Simulation summary

We ran DFT (PBEsol) on the (010) surface of Sn2Ge3S2Se3 (space group Cm) (5.9 Å film) and found that its surface energy per unit area is 0.41 J m⁻².
We ran DFT-LDA on the (001) surface of Sc2TiO5 (space group Cmcm) (20.0 Å film) (remark: doubtful: it includes the strain energy of another functional's geometry) and found that its surface energy per unit area is 1.23 J m⁻².
We ran HSE06 hybrid DFT on the (10-10) Fe2PtNi surface (space group R-3m) (5.3 Å film) (remark: doubtful: it includes the strain energy of another functional's geometry) and found that its surface energy per unit area is 1.74 J m⁻².
When the (110) VCo3Ga2 surface (space group P4/mmm) (7.6 Å film) is calculated with r2SCAN meta-GGA (remark: doubtful: the cells may be in different spin or electronic states, so their differences needn't come from the stated change), the surface energy per unit area is 2.11 J m⁻².
When the (11-20) surface of In5NAs3Sb (space group R3m) (6.3 Å film) is calculated with HSE06 hybrid DFT (remark: doubtful: it includes the strain energy of another functional's geometry), the surface energy per unit area is 0.39 J m⁻².
When the (110) ScHfRuCo surface (space group F-43m) (8.9 Å film) is calculated with vdW-DF3-opt1 (remark: doubtful: it includes the strain energy of another functional's geometry), the surface energy per unit area is 2.28 J m⁻².
We ran DFT (PBEsol) on the (10-10) CaCu2Al surface (space group P63/mmc) (3.6 Å film) and found that its surface energy per unit area is 1.47 J m⁻².
When the (010) V3Cu surface (space group Cmmm) (3.9 Å film) is calculated with PET-MAD-S 1.6 (machine-learned potential), the surface energy per unit area is 2.41 J m⁻².
When the (110) surface plane of ZrGeO4 (zirconium germanate) (space group I41/amd) (4.7 Å film) is calculated with DFT (PBEsol), the surface energy per unit area is 1.14 J m⁻².
When the (110) Rh5Cu surface (space group C2/m) (13.6 Å film) is calculated with DFT (PBEsol), the surface energy per unit area is 2.81 J m⁻².
When the (10-10) Sc3NiAl3Si2 surface (space group P-62m) (11.3 Å film) is calculated with r2SCAN meta-GGA, the surface energy per unit area is 1.42 J m⁻².
When the (100) Ti4CoCu3 surface (space group I4mm) (10.7 Å film) is calculated with DFT (PBEsol), the surface energy per unit area is 1.96 J m⁻².
When the (001) surface of PuSi (space group Pnma) (8.4 Å film) is calculated with PET-OMat-S (machine-learned potential), the surface energy per unit area is 1.21 J m⁻².
We ran DFT-LDA on the (0001) surface plane of CdO (cadmium(II) oxide) (space group P63/mmc) (4.7 Å film) and found that its surface energy per unit area is 0.67 J m⁻². In the lab, CdO (Fm-3m) shows a mean surface energy of 0.5 J/m² (rough surface enthalpy from heat of dissolution of powder, heat of solution calorimetry).
When the (100) Zr4NiCu surface (space group I422) (13.1 Å film) is calculated with EAM (force field), the surface energy per unit area is 2.14 J m⁻².
When the (10-10) Zr6CN2 surface (space group P-31m) (19.6 Å film) is calculated with r2SCAN meta-GGA, the surface energy per unit area is 1.99 J m⁻².